Calculated properties

According to G0W0@r²SCAN + r²SCAN relaxation energies, a zinc interstitial (Zn_{i}) in low quartz (SiO2) (remark: a lower state may be missing; a charge may not be stable; the host's gap may be too narrow; the carriers probably lie mostly on the host's atoms; not converged with the cell's size; not checked against measurements) has a (0/+1) defect level above the top of the valence band of 5.75 eV.